DFT results

With r²SCAN, for the best-conducting or the mean polarisation, we obtain for Cu$_{7}$S$_{3}$Cl$_{4}$ (Cm, No. 8) an energy of the lowest plasmon for the best-conducting or the mean polarisation of 1.87 eV.